Computed values

## am-HfO₂ with a surface OH concentration of 6.7 per nm², F atom (in CHF2; bonded to C) of reacted CF2 (turned into CHF2 (with H from the slab, on Hf and O)), coverage 0.84 per nm²
r²SCAN on r²SCAN+rVV10 geometries results
remark: one small patch, and a learned potential made the glass; other products may be lower
Bader atomic charge q(F) in the electronic ground state: -0.68 e
final-state Bader charge of F, including the core-hole charge: 0.06 e
core-hole-induced increase in the adsorbate's Bader electron count (overestimates CT): 0.23

## am-InGaZnO₄ with a surface OH concentration of 6.9 per nm², O atom (in a molecule with no bond to the surface; bonded to C; one of 2 alike) of intact adsorbed CoCp(CO)2, coverage 0.86 per nm²
HSE06 ΔSCF on r²SCAN+rVV10 geometries results
remark: not checked against measurements; one small patch, and a learned potential made the glass; the surface is metastable, as it has a lower form
core-level O 1s binding-energy shift (relative to O bonded to C in gaseous CoCp(CO)2): -0.37 eV

## clean Si(100) surface with the p(2×2) buckled-dimer reconstruction, one impact of a neutral 75 eV Ar atom, incident along the normal, aimed at a point 0.1 Å from the middle of the widest gap between the top atoms, on a line that passes 2.00 Å from Si 1.4 Å below the top and 0.10 Å from Si 2.7 Å below the top, slab at 0 K, depths below the host's highest atom, negative above it
r²SCAN molecular dynamics results
remark: one trajectory, not a mean
projectile nearest-neighbour distance after 22.2 fs: 1.27 angstrom
projectile nearest-neighbour distance after 23.1 fs: 1.31 angstrom
projectile nearest-neighbour distance after 141.1 fs: 3.05 angstrom
projectile nearest-neighbour distance after 290.4 fs: 2.78 angstrom
projectile nearest-neighbour distance after 494.4 fs: 3.18 angstrom
projectile nearest-neighbour distance after 623.4 fs: 4.15 angstrom

## O interstitial (O_i) near the interface, m-ZrO₂(001) on a-SiO₂, 4.1 Å into the amorphous SiO2 from interface 1, bonded to 2 Si at charge 0, bonded to 2 Si at charge -2
hybrid DFT (HSE06) results
remark: one site in one model; shallow levels aren't counted; includes a wider rearrangement of the stack; the defect moves or rebonds away from this site; its depth differs with its charge
lowest-energy charge state with the Fermi level at the valence-band maximum of monoclinic ZrO₂: 0.00 e
thermodynamically stable charge q with EF at EC of monoclinic ZrO₂: -2 e